Calculated properties

Compound & Space group & System & Method & Remark & Result \\
\hline
Ti$_4$Zn$_3$Ga(0 1 0) surface & Pmmm & top layer Ti$_2$Zn$_2$, then Ti$_2$ZnGa and, on the other side, top layer Ti$_2$ZnGa, then Ti$_2$Zn$_2$ & r²SCAN & - & mean surface energy 1.79 J/m²; mean tensile surface stress averaged over directions 1.7 N/m \\
ordered ZnSiSb$_{0.5}$As$_{1.5}$ & C2 & O-on-Sb substitution (O$_{\mathrm{Sb}}$), growth conditions most conducive to defect formation & r2SCAN with HSE06 band edges & - & formation energy with Fermi level in mid gap 2.36 eV \\
strontium triarsenide & C2/m & neutral Sr-site vacancy (V$_{\mathrm{Sr}}$), under strontium-rich conditions & r2SCAN+rVV10 & - & unrelaxed formation energy 4.06 eV \\
Ca$_2$(O$_2$)Br$_2$ & C2/m & - & HSE & - & calculated layer band gap 4.56 eV \\
CaCdSn$_2$Se$_4$ & P2/m & - & r2SCAN+rVV10 & - & states at Fermi level with spin-orbit coupling 0.008 per eV per atom \\
Sr2GaSbO6 & I4/m & O vacancy, site 4e at 0 0 0.25, in the growth that favours it most & r2SCAN with HSE06 band edges & further charges may be stable & formation energy with Fermi level in mid gap -0.08 eV \\
BaHfS3 & Pnma & (001) surface, ending in 2 S over S & r²SCAN & - & outer atoms move out from slab middle (S) -0.12 Å \\
HgCd2O3 & R-3m & (10-11) surface, ending in half a plane of O over Cd & r²SCAN & - & outer atoms move out from slab middle (O) -0.31 Å \\
FeNiP6 & C2/m & (100) surface, ending in P over 2 P & r²SCAN & - & tensile surface stress averaged over directions -0.4 N/m \\
magnesium sesquicarbide(0 0 1) surface & C2/m & top layer Mg, then C & r²SCAN & - & tensile surface stress averaged over directions 1.6 N/m \\
wurtzite aluminum nitride & - & defect pair of a H interstitial defect and a Zn-on-Al substitution (H$_{\mathrm{i}}$–Zn$_{\mathrm{Al}}$) & HSE & - & metastable transition level above valence band (0/-1) 5.27 eV; metastable transition level below conduction band (0/-1) 0.33 eV; metastable transition level above valence band (-1/-2) 2.88 eV; metastable transition level below conduction band (-1/-2) 2.72 eV \\
yttrium tetraboride & P4/mbm & dilute Si solute & r²SCAN & it replaces B; with a chemical potential of -0.64 eV for the replaced atom & heat of solution from its element 0.56 eV \\
spinel ZnGa2O4 & Fd-3m & N on O's site, in the growth that favours it most & r2SCAN with HSE06 band edges & - & formation energy with Fermi level in mid gap 2.65 eV \\
MgGa$_2$SnN$_4$(1 1 0) surface & I$\bar{4}$2m & top layer MgSnN$_2$, then Ga$_2$N$_2$, from the bulk band edges & r²SCAN & - & electron affinity 3.51 eV \\
TbPdIn & P-62m & (10-10) surface, ending in In over Pd and, on the other side, ending in TbPdIn over In & r²SCAN & - & mean surface energy 1.31 J/m²; mean tensile surface stress averaged over directions 1.1 N/m \\
yavapaiite-type BaGe(PO$_4$)$_2$ & - & N-on-O substitution (N$_{\mathrm{O}}$), Wyckoff position 8j (0.02, 0.25, 0.32) & r2SCAN with HSE06 band edges & further charges may be stable & zero phonon line (electron capture at charge 0) 3.82 eV; relaxation energy (electron capture at charge 0) 1.39 eV; mean phonon energy (electron capture at charge 0) 85 meV; lower bound on the Huang Rhys factor (electron capture at charge 0) 16.3; classical barrier to nonradiative capture (electron capture at charge 0) 1.07 eV; emission peak if radiative (electron capture at charge 0) 2.43 eV \\
ScMn$_6$Ge$_6$ & P6/mmm & neutral Ge-site vacancy (V$_{\mathrm{Ge}}$), 2d (1/3, 2/3, z) with z = 0.5, Ge-rich chemical potentials & r²SCAN & - & formation energy 2.44 eV \\
CaSnTeO$_6$ & P$\bar{3}$1c & - & r²SCAN & - & volume 13.4 Å³ per atom \\
Mg5ZnO6 & C2/m & Al on Zn's site, in the growth that favours it most & r2SCAN with HSE06 band edges & - & formation energy with Fermi level in mid gap 0.07 eV \\
Ca6CuN & C2/m & - & r2SCAN+rVV10 & - & calculated layer band gap 0.00 eV \\
Ba$_3$Al$_4$O$_9$(0 0 1) surface & P$\bar{1}$ & top layer AlO, then 2 O, from the bulk band edges & HSE & - & electron affinity 0.84 eV \\
Cs$_5$Cd$_2$Tl$_{11}$(0 0 1) surface & Amm2 & top layer Tl, then Tl, 2 Tl, 2 Tl (out of CsTl$_2$) and 2 Cd and, on the other side, top layer Cs (out of CsTl$_2$), then 2 Cs, Tl, 2 Tl, 2 Cs and 2 Tl & r²SCAN & - & mean surface energy 0.37 J/m²; mean tensile surface stress averaged over directions 0.1 N/m \\
LaYCuSi$_3$(1 1 1) surface & Fmmm & top layer 2 Si, then LaY & r²SCAN & - & outer atoms move out from slab middle (Si) -0.11 Å \\
ordered Hf$_{0.5}$Zr$_{0.5}$O$_2$ & Pc & defect pair of an O-site vacancy and a Hf-site vacancy (V$_{\mathrm{O}}$–V$_{\mathrm{Hf}}$), ordered arrangement of the alloy atoms & r²SCAN & the host may rearrange around v_Hf–v_O(0) & transition level above valence band (0/-2) 0.63 eV \\